Calculated properties

We ran transition-state theory on PBE0-D3(BJ) on the gas-phase reaction Hf(MeCp)(OiPr)3 → Hf(MeCp)H(OiPr)2 + Me2CO (remark: not checked against measurements; the saddle lies below the separated products) and found that its log10 of the high-pressure-limit rate constant in s⁻¹ at 200 °C is -9.5, its log10 of the high-pressure-limit rate constant in s⁻¹ at 300 °C is -5.6 and its log10 of the high-pressure-limit rate constant in s⁻¹ at 400 °C is -2.9.

We ran transition-state theory on r2SCAN+rVV10 (no better than guessing on published processes) on the initial uptake of tricarbonyl(trimethylenemethane)ruthenium with no inhibitor on clean C54 TiSi2(001) versus amorphous SiO2 with 4.1 OH groups per nm² (p_precursor = 10 Pa) (remark: this method missed its lab check on sticking probabilities; first steps on ideal surfaces, not a film's selectivity; one patch of a glass that a learned potential made; the limits are for a further step that takes 1 s or no time; the reference surface relaxed to a lower form; the slab has a lower form; this approach missed its lab check on selectivity; uptake on TiSi2(001) may be too high) and found that its lower bound on log₁₀(r_TiSi2(001)/r_SiO2) at 250 °C is 7.3, its lower bound on log₁₀(r_TiSi2(001)/r_SiO2) at 350 °C is 7.0, its upper limit of log10 of the uptake rate on TiSi2(001) over that on SiO2 at 250 °C is 8.8 and its upper limit of log10 of the uptake rate on TiSi2(001) over that on SiO2 at 350 °C is 10.3.

We ran LC-ωPBE-D3(BJ)/SMD//B3LYP-D4 on NH2OH-induced Ga-O bond rupture in the Ga(OH)2(H2O)-OGa(OH)2(H2O) cluster model of Ga2O3 in aqueous media with the reagent's O as the donor atom (plus 3 explicit H2O, etchant conc. 1 M, route beginning with attachment of the incoming group to the metal) (remark: this method missed its lab check; includes the metal's uptake of water; the metal may hold too few waters; forms with a further bridge, which can be much lower, were left out) and found that its Gibbs free energy of association of the separated reactants into the reactant complex at 25 °C is -12.5 kJ mol⁻¹, its ΔG at 25 °C from the separated reactants to the first transition state (Ga–O bond formation with hydrogen transfer) is 24.6 kJ mol⁻¹, its free energy of intermediate 1 (bond not yet cleaved, new ligand other than water bound to the metal) at 25 °C with respect to the separated reactants is 8.0 kJ mol⁻¹, its Gibbs free energy of TS2 (2 H transfers) relative to the separated reactants at 25 °C is 18.5 kJ mol⁻¹, its G_rel of intermediate 2 after coordination of a new non-water ligand to the metal and before bond cleavage (25 °C, reference: separated reactants) is -14.0 kJ mol⁻¹ and its ΔG(TS3, Ga–O cleavage) vs. separated reactants at 25 °C is 15.3 kJ mol⁻¹.

When Al,Ga-codoped polar orthorhombic (Pca2_1) Hf0.5Zr0.5O2 with Al on 6.25% and Ga on 6.25% of the cation sites and compensating vacancies on 3.12% of the O sites (zero stress, single Hf14Zr14Al2Ga2O62 SQS, single domain, axis 1 ∥ long axis, axis 3 ∥ P (fluorite reference)) is calculated with r2SCAN+rVV10 (remark: not checked against measurements; the polar phase is strongly distorted), the C11 is 312 GPa, the C22 is 366 GPa, the C33 is 368 GPa, the C23 is 128 GPa, the C13 is 92 GPa and the C12 is 123 GPa.

When the aqueous conversion of [Ca(H3SiO4)(H2O)6]⁺ (capped octahedral, singlet, ligand bound by 1 O, protonated at O ×3) to [Ca(H3SiO4)(H2O)7]⁺ (dodecahedral, singlet, ligand bound by 1 O, protonated at O ×3) (balanced by liquid water; ligand, in any protonation state: silicate) is calculated with ωB97M-V/SMD//B3LYP-D4 with 12 explicit outer waters and a learned potential's vibrations (remark: not checked against measurements; unsure by about 10 kJ/mol), the ΔG°(25 °C) is 7.0 kJ mol⁻¹.

When the polar Pca2₁ phase of HfO2 with 6.25 cat.% Ba and 6.25 cat.% Mo (unstressed, disorder represented by a single Hf28Ba2Mo2O64 quasirandom cell) is calculated with LDA (remark: not checked against measurements; uncertain, as one strain is very soft), the Hill bulk modulus, BH is 204 GPa and the GH is 96 GPa.

We ran r2SCAN+rVV10 on Ca and Zr co-doped wurtzite AlN (12.5% and 12.5% of cation sites, respectively) (cell relaxed to zero stress, single Al36Ca6Zr6N48 SQS, all units switched together via the layered hexagonal phase) (remark: not checked against measurements) and found that its ferroelectric switching energy barrier is 169.9 meV per formula unit, its end-point energy difference of the switching path (final minus initial) at fixed dopant arrangement is -10.0 meV per formula unit and its Ps = ΔP/2 along the c axis is 115.2 μC/cm².

We ran rev-vdW-DF2 on an ordered monolayer of the thiol C6H5F9S (R-SH → RS* + ½ H2, R = 1H,1H,2H,2H-perfluorohexyl) on bare Ag(111) (3.47 molecules per nm², 1 per cell) (remark: this kind of calculation missed its lab check; without the metal adatoms that real thiolates bind; such changes were mostly too negative) and found that its work function change upon coating is 0.96 eV.

We ran HSE06-D3(BJ)//r2SCAN+rVV10 on the reaction HfCl4 → HfCl3* + Cl* (with one of the surface's OH pulled off it and onto the Hf) on OH-covered Cu2O(100) (5.6 bridging OH per nm²), a model for native Cu oxide (1.43 nm² supercell) (remark: not checked against measurements) and found that its reaction energy to the adsorbed products, relative to the separated reactants is -2.18 eV.

We ran scalar-relativistic r2SCAN on a free pair of neutral sodium and platinum atoms (spin-polarized (unrestricted), lowest state found) and found that its mean-square total spin ⟨S²⟩ at a distance of 1.2 Å is 0.75, its mean-square total spin ⟨S²⟩ at a distance of 1.3 Å is 0.75, its mean-square total spin ⟨S²⟩ at a distance of 1.4 Å is 0.75, its mean-square total spin ⟨S²⟩ at a distance of 1.5 Å is 0.75, its mean-square total spin ⟨S²⟩ at a distance of 1.6 Å is 0.75 and its mean-square total spin ⟨S²⟩ at a distance of 1.8 Å is 0.75.

When the W(C2H5)Cl5/W(110) adsorption system is calculated with r2SCAN+rVV10//rev-vdW-DF2 (remark: the same calculation in rev-vdW-DF2 missed its lab check; some starts fell apart, so it may be short-lived), the formation energy w.r.t. W(s) + CH4(g) + HCl(g) + H2(g) is -2.83 eV.

When [Pb(C6H5N3)(H2O)4]²⁺ in aqueous solution (roughly square pyramidal, singlet, ligand bound by 1 ring N, protonated at ring N; ligand, in any protonation state: benzotriazole) is calculated with ωB97M-V/SMD//B3LYP-D4 with no outer waters, the HOMO energy level (E_HOMO) is -9.303 eV, the ε_LUMO (orbital may be diffuse) is 0.207 eV, the continuum-model energy of solvation is -834.2 kJ mol⁻¹ and the μ (center-of-mass origin) is 4.57 D.

We ran PBEsol on rescaled r2SCAN geometries on Br at a vacancy trap on the Al sublattice of NiAl [Pm-3m] (remark: not checked against measurements; the small cell strains the interstitial, raising its energy; the lone vacancy reconstructs, with one Ni atom moved from its own site to a site of Al) and found that its log10 of the vacancy-to-host-atom ratio at which half of the bromine is trapped at 100 °C is -72.9, its log10 of the vacancy-to-host-atom ratio at which half of the bromine is trapped at 400 °C is -40.2 and its log10 of the vacancy-to-host-atom ratio at which half of the bromine is trapped at 800 °C is -25.0.

When the V(Cu)-In(Cu) associate in Cu [Fm-3m] (ground-state configuration along the migration path) is calculated with r2SCAN (remark: the same calculation in PBEsol missed its lab check), the algebraically smallest eigenvalue of Pij, the elastic dipole tensor (positive if the crystal expands) is 3.1 eV, the second-largest principal component of the elastic dipole tensor (positive if the defect expands the lattice) is 5.9 eV and the P1 (elastic dipole principal values ordered P1 ≥ P2 ≥ P3, positive for dilatation of the crystal) is 6.7 eV.

When MoF6 adsorbed on TiN(111), with a full layer of O in the places of the next N, and H on one O in three (coverage 1.08 per nm², intact) is calculated with r2SCAN+rVV10 (remark: an idealized termination; a bond of the surface opens), the shortest adsorbate–surface Mo–Ti distance is 2.53 angstrom, the shortest adsorbate–surface F–Ti distance is 2.01 angstrom, the shortest hydrogen bond donated by surface O-H groups, H···F distance is 1.76 angstrom and the largest change in d(Mo–F) from the free to the adsorbed molecule is 0.289 angstrom.

When the Al(i) defect in 2H-WSe2 is calculated with DD-RSH-CAM, the nearest-neighbour Al–Se distance, charge state +3 is 2.51 angstrom and the nearest-neighbour Al–Se distance, charge state +2 is 2.55 angstrom.

When a surface Mo atom (bonded to O and 10 Mo, and to Cl of the adsorbate; 1.1 Å below the adsorbate-free surface's top heavy atom) beside reacted HCl (split into Cl (on Mo) and H (on Mo)) on O-covered Mo(110) (0.50 ML, threefold sites, 2×1) (at a coverage of 0.89/nm²) is calculated with r2SCAN+rVV10 (remark: other products may be lower), the d_Mo-O is 2.07 angstrom, the minimum Mo–Mo bond length is 2.61 angstrom, the maximum Mo–Mo bond length is 3.21 angstrom and the substrate–adsorbate bond distance d(Mo–Cl) is 2.61 angstrom.

We ran ωB97M-V//r2SCAN+rVV10 on the reaction Ge2H6(g) + Cl* → GeH3* + GeH3Cl(g) (exchange with a surface group; the two bonds swap partners) at a surface Si atom on Cl-covered Si(001)-2×1 (2.36 nm² surface cell) (remark: not checked against measurements) and found that its pre-reaction adsorption energy, negative when bound is -0.27 eV and its reaction energy for the lowest-energy site found, between separated reactants and separated products is 0.05 eV.

We ran r2SCAN+rVV10 on Cr on S's site in free-standing monolayer 2H-MoS2 (remark: a lower bound, as the guest's own compounds aren't counted; not checked against measurements) and found that its E_form of the neutral defect, Mo-rich, Cr reference: bcc bulk is 2.39 eV and its E_form of the neutral defect, S-rich, Cr reference: bcc bulk is 3.78 eV.

When missing N atom near the interface of a Si3N4 film on Si(111) (4.2 Å from interface 2 in a-Si3N4, coordinated by 3 Si) is calculated with r2SCAN (remark: one site in one model; one charge is only metastable; includes a wider rearrangement of the stack; not converged with the cell's size; the same calculation in HSE06 missed its lab check), the E(0/-1) − EV, with EV of Si is 1.40 eV.

We ran r2SCAN on the 23 O atoms (those within 4 Å of the defect) at an O vacancy holding two H (charge 0; as two H on metals; the missing O was bonded to 3 In and 1 Ga; nearest metals Ga at 1.9 Å, In at 2.3 Å, In at 2.4 Å, In at 2.8 Å and In at 3.6 Å) in low-density non-crystalline InGaZnO4 (mass density 5.53 g/cm³) (remark: not checked against measurements; a learned potential made the glass; includes a lasting rearrangement of the glass) and found that its initial-state ⟨EB(defect) − EB(no defect)⟩ for the O 1s level of the same atoms is -0.07 eV.

When SiO2 on Si(001) (at interface 2) is calculated with TASK (remark: one small model of the interface; the same calculation in HSE06 missed its lab check), the VBM difference, Si minus amorphous SiO2 is 3.66 eV and the conduction-band discontinuity ΔEc, amorphous SiO2 minus Si is 3.84 eV.

We ran DD-RSH-CAM on the Hf(Sr) defect in cubic perovskite SrTiO3 and found that its ZPL position for hole capture by a center of charge +1 is 3.87 eV, its E_rel (h⁺ capture at q = +1) is 1.03 eV, its mean phonon energy Eph for capture of a hole by the +1 charge state is 93 meV, its HR factor S, lower limit (h⁺ capture, charge state +1) is 11.1, its classical barrier for nonradiative hole capture in charge state +1 is 1.96 eV and its peak emission energy Eem for hole capture at charge +1 (if radiative) is 2.84 eV.

When the reaction O-[C3H9Si]* + Hf(NMe2)4 → O-Hf(NMe2)3* + [C3H9Si]NMe2 (Hf(NMe2)4 = tetrakis(dimethylamido)hafnium) at a full inhibitor layer of (diethylamino)trimethylsilane (bound by SiMe3(NEt2) + H* → SiC3H9* + C4H11N; 2.5 per nm²), less one molecule per cell, on amorphous HfO2 film surface with an areal OH density of 6.7/nm² (1.19 nm² supercell) is calculated with rev-vdW-DF2//r2SCAN+rVV10 (remark: not checked against measurements; an unconfirmed saddle; one patch of a glass that a learned potential made; other bonds change too), the apparent activation energy relative to the separated reactants is 0.47 eV and the energy barrier with respect to the adsorbed state is 1.38 eV.

We ran transition-state theory on r2SCAN+rVV10 on tetrakis(dimethylamido)zirconium adsorbed on amorphous Al2O3 with 7.2 OH per nm² (1.11 nm² cell, gas at 10 Pa) (remark: not checked against measurements; crowded by its periodic images; includes a surface proton's move; one patch of a glass that a learned potential made; the slab has a lower form) and found that its log10(θ) at adsorption-desorption equilibrium for the intact molecule, 250 °C, reactions ignored is -0.3.

We ran transition-state theory on RPBE//r2SCAN+rVV10 on the reaction OH* + H* → O* + H2(g) (elimination from an adsorbed fragment; the group's H leaves with the other site's H) at two neighbouring top atoms (Ga-OH and Ga-H) on otherwise H-covered GaN(0001) (H on three top atoms in four, 1.05 nm² cell) (remark: not checked against measurements; the surface rearranged as it relaxed) and found that its log10 k (k in s⁻¹) at 700 °C is 4.9, its log10 k (k in s⁻¹) at 900 °C is 6.1 and its log10 k (k in s⁻¹) at 1100 °C is 7.0.

When the band of the rock of CH3 bonded to N (the 2nd highest in wavenumber of 4 such; one mode per cell) at the reacting site after the step N-H* + SiMe2(NMe2)2 → N-SiMe2(NMe2)* + HNMe2 on β-Si3N4(0001) (NH2: 6.0 nm⁻², NH: 6.0 nm⁻²) (cell area 1.5 nm²) is calculated with rev-vdW-DF2 (remark: such values missed their lab check in r2SCAN+rVV10; the product may have lower forms), the vibrational frequency in the harmonic approximation is 1130 cm⁻¹.

We ran PBE0-D3(BJ) on r2SCAN+rVV10 geometries on the reaction Si-O + H2 → Si-H + H-O of one molecule with one Si-O bond in Si32C16O48H32 model of organosilicate glass (SiCOH) in which one bridge in four is CH2 (attack on Si bonded to 4 O, cleaving one 1.62 Å bond to O that bridges 2 Si at 162°, site chosen for low product energy) (remark: the same calculation in r2SCAN+rVV10 missed its lab check on reaction energies; the glass is a bond-switching model) and found that its ΔrE relative to the infinitely separated molecule and glass, negative if exoergic is 0.73 eV.

When a free pair of neutral sodium and tantalum atoms (lowest electronic state found, relative to the separated-atom limit) is calculated with scalar-relativistic r2SCAN (remark: not checked against measurements; lacks spin-orbit coupling, which matters here), the pair potential V(r) at r = 0.9 Å is 140.3 eV, the pair potential V(r) at r = 1 Å is 92.66 eV, the pair potential V(r) at r = 1.1 Å is 62.28 eV, the pair potential V(r) at r = 1.2 Å is 41.04 eV, the pair potential V(r) at r = 1.3 Å is 26.98 eV and the pair potential V(r) at r = 1.4 Å is 17.88 eV.

When polar orthorhombic (space group No. 29) ZrO2 with Ca on 3.12% of cation sites, compensating V_O on 1.56% and uncompensated V_O on 1.56% of O sites (no applied stress, one quasirandom Zr31CaO62 supercell, single-domain homogeneous reversal by way of the T phase (P4_2/nmc)) is calculated with r2SCAN (remark: the same calculation in r2SCAN+rVV10 missed its lab check; real films switch at far lower fields), the ideal coercive field from the steepest point of the switching energy profile, forward is 7.8 MV/cm and the theoretical intrinsic coercivity from the steepest slope of the polarization-reversal path, backward is 5.5 MV/cm.

When a Zn atom (bonded to 4 O; 3.13 Å from the defect) at an O vacancy holding one H (charge +1; as H on metal; the missing O was bonded to 4 In; nearest metals In at 2.1 Å, In at 2.2 Å, In at 2.8 Å, Zn at 3.2 Å and In at 3.2 Å) in a-In-Zn-O (cation ratio In:Zn = 1:1) is calculated with HSE06 on r2SCAN geometries (remark: such values missed their lab check; a learned potential made the glass; includes a lasting rearrangement of the glass), the ⁶⁷Zn NQCC (C_Q) is 20.6 MHz.

We ran HSE06 ΔSCF on a Si atom (bonded to 4 O at 1.57 to 1.74 Å; 2.4 Å from the defect's centre; 2.2 Å into the amorphous SiO2 from the interface) at interstitial H (charge +1; 3.0 Å into the amorphous SiO2 from the interface) in a stack of SiO2 on strained Si0.75Ge0.25(110) lattice-matched in plane to Si (remark: atoms' shifts narrowly missed their lab check; one small model of the interface; the frozen core made Si's shifts 12% too large in test molecules) and found that its defect-induced shift in the Si 2p binding energy of the same atom is 1.52 eV.